1. MgBa₂B₂O₆ (space group R-3m), Cl-for-O substitution (Cl(O)), 1 in 24: PBEsol+D3(BJ) net spin moment of the cell 1 μB, largest spin moment on one atom 0.141 μB
2. stannite HgCu₂SiTe₄ (space group I-42m), Mo-for-Si substitution (Mo(Si)), 1 in 5: vdW-DF (remark: doubtful: the moment doesn't fit the electron count, so bands are partly filled on this k-mesh) net spin moment of the cell 1.75 μB, largest spin moment on one atom 1.632 μB
3. CaGe2O5 (space group Pbam), Ag substituting for Ca, 1 in 4: PBEsol net spin moment of the cell 1 μB, largest spin moment on one atom 0.426 μB
4. pyrochlore indium germanate, Cu-for-Ge substitution (Cu(Ge)), 1 in 8: r2SCAN net spin moment of the cell 1 μB, largest spin moment on one atom 0.483 μB
5. β-GaS (space group P63/mmc), Ru substituting for Ga, 1 in 16: LDA (remark: doubtful) net spin moment of the cell 0.047 μB, largest spin moment on one atom 0.025 μB
6. CoIr₂Ru (space group I-4m2), Mn-for-Ir substitution (Mn(Ir)) (site 1 of 2), 1 in 16: r2SCAN (remark: doubtful) net spin moment of the cell 20.6 μB
7. scheelite-type scandium vanadate, Sn-for-vanadium substitution (Sn(V)), 1 in 10: r2SCAN+rVV10 net spin moment of the cell 0.999 μB, largest spin moment on one atom 0.086 μB
8. Zn₄Mg₄S₅Se₃ (space group P3m1), Cu-for-Zn substitution (Cu(Zn)) (site 4 of 4), 1 in 12: r2SCAN+rVV10 (remark: doubtful: the moment doesn't fit the electron count, so bands are partly filled on this k-mesh) net spin moment of the cell 0.555 μB, largest spin moment on one atom 0.207 μB
9. SrZnB2O5 (space group C2), neutral B interstitial, 27-atom cell: TM net spin moment of the cell 1 μB, largest spin moment on one atom 0.231 μB
10. orthorhombic zinc silicon nitride, Ru-for-Zn substitution (Ru(Zn)), 25% Ru: AM05 (remark: doubtful: the moment doesn't fit the electron count, so bands are partly filled on this k-mesh) net spin moment of the cell 1.748 μB, largest spin moment on one atom 1.209 μB
11. stannite ZnCu₂GeTe₄, Nb-for-Ge substitution (Nb(Ge)), 1 in 5: PBEsol (remark: doubtful) net spin moment of the cell 0.287 μB, largest spin moment on one atom 0.253 μB
12. FeZrF6 (space group Fm-3m), neutral F vacancy, 32-atom cell: r2SCAN+rVV10 net spin moment of the cell 15 μB, largest spin moment on one atom 3.582 μB
13. Zn₅MgSeTe₅ (space group P3m1), Au-for-Mg substitution (Au(Mg)), 1 in 4: DSH (remark: doubtful) net spin moment of the cell 0.500 μB, largest spin moment on one atom 0.040 μB
14. SnMg₂SiP₄ (space group I-4), Bi-for-Sn substitution (Bi(Sn)), 1 in 8: MGGAC net spin moment of the cell 0.996 μB, largest spin moment on one atom 0.105 μB
15. InSc₄Y₂N₇ (space group Imm2), neutral vacant Sc site (Va(Sc)) (site 2 of 4), 28-atom cell: r2SCAN (remark: doubtful: the moment doesn't fit the electron count, so bands are partly filled on this k-mesh) net spin moment of the cell 2.719 μB, largest spin moment on one atom 0.493 μB
16. IrSr₃LiO₆ (space group R-3c), Na-for-Sr substitution (Na(Sr)), 1 in 12: HSE06 net spin moment of the cell 9 μB, largest spin moment on one atom 1.205 μB
17. LaRb₃Cl₆ (space group R-3), S-for-Cl substitution (S(Cl)), 1 in 18: vdW-DF2 net spin moment of the cell 1 μB, largest spin moment on one atom 0.866 μB
18. cubic double perovskite InKCs₂Cl₆, Cd-for-In substitution (Cd(In)), 1 in 4: r2SCAN net spin moment of the cell 0.996 μB, largest spin moment on one atom 0.125 μB
19. Cd₂GeAs₄ (space group Pnma), vanadium-for-Cd substitution, 1 in 8: r2SCAN net spin moment of the cell 3 μB, largest spin moment on one atom 2.477 μB
20. FeLa₂LiO₆ (space group R-3), In-for-Li substitution (In(Li)), 1 in 4: mBEEF (remark: not the ground state) net spin moment of the cell 10 μB, largest spin moment on one atom 2.155 μB
21. MgCa₂Li₄Si₂N₆ (space group C2/m), Pb-for-Li substitution (Pb(Li)), 1 in 12: PBEsol net spin moment of the cell 1 μB, largest spin moment on one atom 0.119 μB
22. SnGe₂C (space group P-6m2), neutral C self-interstitial (Cᵢ), 32-atom cell: r2SCAN+D3(BJ) (remark: doubtful: the moment doesn't fit the electron count, so bands are partly filled on this k-mesh) net spin moment of the cell 0.912 μB, largest spin moment on one atom 0.214 μB
23. AlScYN₃ (space group P3m1), Zn-for-Al substitution (Zn(Al)) (site 1 of 2), 1 in 8: PBEsol (remark: doubtful: the moment doesn't fit the electron count, so bands are partly filled on this k-mesh) net spin moment of the cell 0.566 μB, largest spin moment on one atom 0.057 μB
24. Nb3Al2C (space group P4132), Mn substituting for Nb, 1 in 12: r2SCAN (remark: doubtful: the moment doesn't fit the electron count, so bands are partly filled on this k-mesh) net spin moment of the cell 2.47 μB, largest spin moment on one atom 3.161 μB